r2SCAN0 predicts that BeH2B2O5 (space group P1) has a net magnetization of 0.0 μB/atom. LDA gives Th3Fe (space group Pnma) a net magnetization of 0.0 μB/atom. r²SCAN predicts that Mg3FeAl9Si5 (space group P-62m) has a net magnetization of 0.0 μB/atom. r²SCAN gives Hf4Os6IrGe6 (space group Im-3m) a net magnetization of 0.0 μB/atom. PBE predicts that K2InIO6 (space group R3) has a net magnetization of 0.0 μB/atom. r2SCAN+rVV10 predicts that Tb2Se2S (space group Immm) (remark: 4f moments left out) has a net magnetization of 0.0 μB/atom. r2SCAN+rVV10 predicts that AcSn2IBr6 (space group P21/m) has a net magnetization of 0.0 μB/atom. r²SCAN gives Ba2MnTaO6 (space group I4/mmm) a net magnetization of 0.0 μB/atom. r²SCAN predicts that Sr2MnReO6 (space group P21/c) has a net magnetization of 0.4 μB/atom. As measured, it has a saturation moment per atom of 0.28 μB (double perovskite, 4.2 K, at 5 T). r²SCAN gives SrSnS3 (space group Pnma) a net magnetization of 0.0 μB/atom. r2SCAN+rVV10 predicts that TaVH2Se4 (space group P-6m2) has a net magnetization of 0.0 μB/atom. r²SCAN predicts that BaGaGeH (space group P3m1) has a net magnetization of 0.0 μB/atom. PBEsol gives NdThOs3Si3 (space group P4/nmm) (remark: 4f moments left out) a net magnetization of 0.0 μB/atom. r2SCAN+U predicts that Li2TiVO5 (space group P4/nmm) (remark: the magnetic order is undecided) has a net magnetization of 0.0 μB/atom. PBE predicts that ErCuSn (space group F-43m) (remark: 4f moments left out) has a net magnetization of 0.0 μB/atom. r²SCAN predicts that K5Ni2O6 (space group C2) has a net magnetization of 0.0 μB/atom.